First-principles data

Compound  Case  Functional  Remark  Result
dipolar dissociation (DD) channel e⁻ + SiH2(SH) → [SH]⁻ + [SiH2]⁺ + e⁻ (gas phase)  -  B2GP-PLYP-D3(BJ)//ωB97X-D3(BJ)  not checked against measurements  thermochemical threshold Eth(0 K) 9.60 eV
Ru(OH)F4(ads) → RuF4(ads) + OH(ads) on Ru(0001)  -  RPBE//rev-vdW-DF2  -  Ea from the adsorbed reactant 0.46 eV
rutile SnO2  Pd incorporated on the Sn sublattice (PdSn)  r2SCAN  -  closest palladium–oxygen distance, charge state +1 1.98 Å; displacement of Pd from the lattice site in charge state +1 0.00 Å; closest palladium–oxygen distance, charge state 0 2.01 Å; displacement of Pd from the lattice site in charge state 0 0.00 Å
InGaZnO4 in the amorphous state  O atom (bonded to 1 In, 1 Ga and 1 Zn; 3.72 Å from the defect) at an O vacancy holding two H (charge +2; as one H on metal and a hydroxyl; the missing O was bonded to 1 In, 1 Ga and 1 Zn; nearest metals Ga at 1.8 Å, In at 2.4 Å, Zn at 2.5 Å, Zn at 3.0 Å and Ga at 3.6 Å)  r2SCAN  such values missed their lab check; a learned potential made the glass  electric quadrupole coupling constant C_Q of the O-17 nucleus 4.35 MHz; η (EFG) 0.73